Calculated properties

Al in place of one Co atom 0.2 Å below the Al/Co-terminated CoAl(110) surface was studied in r2SCAN+rVV10 on rescaled rev-vdW-DF2 geometries (remark: the same calculation in rev-vdW-DF2 missed its lab check on pure metals; the slab may have a lower magnetic state), where its substitution energy of Al for Co relative to solid Al and ferromagnetic bulk Co equals -0.24 eV and its segregation energy ΔE_seg referenced to a like site 4.1 Å beneath the surface (negative values favour this site) equals -1.98 eV.
Within DFT-r2SCAN, orthorhombic Ca2Pd2Cd (Immm, No. 71) (structure optimized with r2SCAN, axes chosen so that c > b > a) is found to have an average Fermi velocity of 7.76 ×10⁵ m/s.
Within r2SCAN + T-matrix and Boltzmann transport, Sc replacing Zn (ScZn) in ZnO (charge +1, defect conc. 1E20 cm-3, w/o free-carrier scattering) (remark: this method missed its lab check on dopants that give free carriers; the defect's scattering is probably a little low; the longest shear waves are probably too slow) is found to have a ⟨τph-def⁻¹⟩ at 0.5 THz (IFC perturbation only) of 0.064 ns⁻¹ and a ⟨τph-def⁻¹⟩ at 1 THz (IFC perturbation only) of 0.61 ns⁻¹.
a single SnSe sheet adopting the SnS crystal structure (at +4% strain along the armchair axis with the other axis held, uniform polarization reversal at fixed lattice) was studied in r2SCAN+rVV10 (remark: not checked against measurements), where its switching barrier Eb equals 132.44 meV per 4-atom cell.